rev-vdW-DF2 predicts that interstitial fluorine just below the Al/Co-terminated (110) surface of CoAl (F coverage 4.4 atoms/nm² (3 per cell), most weakly bound atom at its most stable site 2.15–4.3 Å below the surface, the rest staying adsorbed) (remark: metastable, as a structure with a displaced host atom lies over 1 eV lower) has a height of F above the clean surface's top atoms of -2.23 Å, a distance from F to the nearest Co of 1.89 Å, a distance from F to the nearest Al of 1.94 Å, a distance from F to the nearest other F of the layer of 4.09 Å and a Bader charge of F of -0.99 e.